Compound, System, Functional, Remark, log10 of the ZPE-corrected reverse rate constant in s⁻¹ at 125 °C, log10 of the ZPE-corrected reverse rate constant in s⁻¹ at 400 °C
"threefold-coordinated Ge with two Si and one Ge neighbours and an unpaired dangling bond, near SiO2 on relaxed Si0.5Ge0.5(001)", "0.9 Å into the Si0.5Ge0.5 from interface 1, total charge 0, reaction: Ge-H → H in one of that atom's back bonds", HSE06 + transition-state theory with a kT/h prefactor, one path at one site in one model; the products have a lower arrangement; this method missed its lab check, 10.0, 11.4